Computed values

compound, symmetry, system, functional, remark, result
Si DB with two Si and one O nearest neighbours near the interface of Si(001)/SiO2/HfO2:La, -, "0.4 Å into the Si from interface 4, the lower (001) face of Si against SiO2, total charge 0, reaction: Si• + H2 → Si-H + H", RPBE, "one path at one site in one model; the released atom ends up bonded, not free; the same calculation in HSE06 missed its lab check", ETS − EIS 1.18 eV; activation energy of the reverse reaction 1.27 eV; reaction energy -0.09 eV
monoclinic ZrO2, "P2_1/c, no. 14", "nearest-neighbor H_{i}–O_{i} pair, charge 0, spin 1/2, about C1 symmetry, nucleus: Zr with 8 O at 2.06 to 2.36 Å, 4.26 Å from the atom with the most spin", HSE06, this charge is never the stable one; the isotropic part lacks core polarization, "b(⁹¹Zr) (axial hf coupling, A∥ = a + 2b) -2.00 MHz"
m-HfO2, -, "nearest-neighbor V_{O}–V_{O} pair, charge -1, spin 1/2, on the O site with 4 Hf at a mean 2.20 Å and the O site with 4 Hf at a mean 2.20 Å, about Ci symmetry, nucleus: O with 3 Hf at 2.04 to 2.13 Å, 3.69 Å from the atom with the most spin, mean of 2 alike", r2SCAN on HSE06 geometries, -, ¹⁷O nuclear quadrupole coupling e²Qq/h -0.51 MHz; Voronoi spin population of the atom 0.015 electrons
Ru(hfac)(CO)2 adsorbed on Ru(0001), -, hfac: hexafluoroacetylacetonate, rev-vdW-DF2, -, shortest bond between an Ru atom of the adsorbate and an Ru atom of the surface 2.45 angstrom; closest C(ads)–Ru(surf) contact 2.10 angstrom; closest O(ads)–Ru(surf) contact 2.33 angstrom; intra-adsorbate Ru–C bond length 1.99 angstrom; longest intra-adsorbate C-O bond length 1.38 angstrom; intra-adsorbate Ru–O bond length 2.15 angstrom
the reaction Mo(cyclo[CCHCHCHCHCH])* → Mo* + cyclo[CCHCHCHCHCH]* on Mo(321) precovered with 7.2 C per nm², -, 1.11 nm² cell, RPBE//rev-vdW-DF2, "this method puts whole depositions too far uphill; the surface itself rearranges; the layer rearranges into a higher form than its reference, and a lower one may exist", reaction energy for separately adsorbed reactants and products -0.26 eV
silicon nitride wet-etch step in which H2O cleaves the Si-N bond of the model cluster Si(NH2)3-NH2 in aqueous solution, -, "associative route in pure H₂O, 3 explicit waters in addition to the reactants", ωB97M-V/SMD//B3LYP-D4, this method missed its lab check; ωB97M-V's Si-N barriers are far below those from measured etch rates, gas-phase electronic contribution to the activation free energy at 25 °C 34.0 kJ/mol; implicit solvation contribution to the free energy barrier at 25 °C -6.7 kJ/mol; ΔZPVE term in ΔG‡ (25 °C) 5.0 kJ/mol; thermal enthalpy contribution to the Gibbs free energy of activation at 25 °C -0.9 kJ/mol; entropy term (-TΔS) of the free energy barrier at 25 °C 43.4 kJ/mol
"HfI4 adsorbed on dried amorphous SiO2, with strained, exposed Si and 1.4 free OH per nm²", -, "coverage 0.69 per nm², reacted: its Hf on 1 O, 1 of its I on 1 Si, inserted into a surface bond, and in the surface 1 Si-O bond opened", HSE06-D3//r2SCAN+rVV10, "the same calculation in r2SCAN+rVV10 missed its lab check; one small patch, and a learned potential made the glass; the surface is metastable, as it has a lower form; other products may be lower", E_ads for reactive adsorption from the gas phase (negative if exothermic) -1.69 eV
single gas-phase pair of neutral Br and Bi atoms, -, "b = 0 trajectory on the lowest electronic state found, as a function of relative translational energy", scalar-relativistic CCSD(T), "not checked against measurements; lacks spin-orbit coupling, which matters here", distance of closest approach at 1 eV 2.045 angstrom; distance of closest approach at 3 eV 1.954 angstrom; distance of closest approach at 10 eV 1.770 angstrom; distance of closest approach at 30 eV 1.533 angstrom; distance of closest approach at 100 eV 1.233 angstrom
"bare Ru(0001) versus methylated amorphous SiO2 (a model of SiOCH), with 2.8 Si-CH3 and 1.4 OH per nm²", -, "initial uptake of bis(ethylcyclopentadienyl)ruthenium after the inhibitor iodoethane (100 Pa; a full layer wherever it stays), precursor gas at 10 Pa", transition-state theory on optB88-vdW//r2SCAN+rVV10 (no better than guessing on published processes), "r2SCAN+rVV10 missed its lab check on sticking probabilities; first steps on ideal surfaces, not a film's selectivity; one patch of a glass that a learned potential made; the slab may have a lower form; this approach missed its lab check on selectivity; uptake on Ru(0001) is rough; uptake on SiOCH may be too high", orders of magnitude by which uptake on Ru(0001) is faster than on SiOCH at 250 °C 7.0; orders of magnitude by which uptake on Ru(0001) is faster than on SiOCH at 350 °C 5.1
Ta4N3 (tantalum nitride), "I4/mmm, no. 139", "Cu_{N} defect, ordered alloy, lowest-energy inequivalent site", r2SCAN, -, Bader charge on Cu -1.33 e; local magnetic moment on Cu 0.0 μB; relaxation volume 10.6 Å3; shortest copper-tantalum distance 2.37 angstrom
gaseous Ge(allyl)Cl3⁻, -, "doublet, anion of: (allyl)trichlorogermane", ωB97X-D3(BJ), -, lowest Hirshfeld atomic spin density among the Cl atoms 0.07; maximum Hirshfeld atomic spin population for Cl 0.19
ordinary Si-Si bond close to the interface of SiO2 with Si0.75Ge0.25(001) coherently strained to Si, -, "depth in Si0.75Ge0.25 = 1.4 Å relative to interface 1, first-shell neighbours 1×O, 3×Si", TASK, one site in one model; one charge is only metastable; the same calculation in HSE06 missed its lab check, "trap energy ET − EV for the +2/0 transition, with respect to the Si0.75Ge0.25 valence band -1.33 eV"
bcc Mo(110) / bcc W(110) junction, -, "the lowest in energy of 3 small samples, listed from the bottom up, strained by up to 0.3%, close-packed rows parallel, with about 50% of the atoms exchanged at random between the two interfacial planes", r2SCAN + Landauer transport, "this method missed its lab check on sharp joins of pure metals; the mixing is imposed, and needn't be stable", specific resistance 0.278 fΩ m²; mean electron reflection probability for incidence from the lower Mo 34.9 %; mean reflection coefficient for electrons arriving from the top W layer 6.96 %; area-normalized Landauer conductance 0.7513 ×10¹⁵ S/m²
aqueous ligand substitution [CrOF4(OH)]⁻ + HF → [CrOF5]⁻ + H2O, -, -, ωB97M-V/SMD//B3LYP-D4 with no outer waters, "not checked against measurements, and ωB97M-V/SMD's mean absolute error on binding constants is 8.1 log units", common logarithm of the reaction equilibrium constant at 25 °C -2.9; ΔrG⦵(25 °C) 16.7 kJ/mol
wz-GaN with a cation-site B concentration of 4.17%, -, "(0001) film, 0% biaxial strain, one Ga46B2N48 SQS, single-domain", r2SCAN, not checked against measurements, "e33 0.67 C m⁻²; e31 -0.38 C m⁻²; e15 -0.25 C m⁻²; piezoelectric stress constant e31,f of a clamped thin film -0.54 C m⁻²"
"Fe2O3(01-12) (α phase, bare surface)", -, "top Fe atom (originally bonded to 5 O), in-plane supercell area: 1.35 nm2", r2SCAN+rVV10, -, atoms-in-molecules (AIM) Bader charge of Fe 1.76 e; shortest surface bond of the Fe atom 1.84 angstrom